{"formula": "Cd4HgSeTe4", "sg": "I-4", "case": "-1.2% uniaxial strain along [110]", "xc": "HSE06", "remark": "without LO-TO splitting", "highest zone-center phonon frequency [cm-1]": 170}
{"formula": "orthorhombic intermetallic Ag4Al3", "sg": "Immm, #71", "case": "-1% biaxial strain in the (001) plane", "xc": "r²SCAN", "remark": "without LO-TO splitting", "highest zone-center phonon frequency [cm-1]": 286}